Computed values

| Formula | System | Functional | Remark | Al(film)–Ti(electrode) contacts per unit interface area [per nm²] | Minimum distance between Al in the film and Ti in the electrode [Å] | Average Al(film)–Ti(electrode) bond length [Å] |
|---|---|---|---|---|---|---|
| wurtzite Al0.67Sc0.33N(0001) film sandwiched between Ti-terminated TiN(111) electrodes under short-circuit conditions | 8 cation planes thick, ordered alloy with zigzag chains of the rarer cation, rock-salt TiN strained to fit the film, single domain, with 1/3 O added for each outermost cation at its top interface, polarized toward the top interface, at the interface that the polarization points toward | r2SCAN+rVV10 | not checked against measurements; the electrode is strained by up to 5.6% | 10.9 | 3.22 | 3.22 |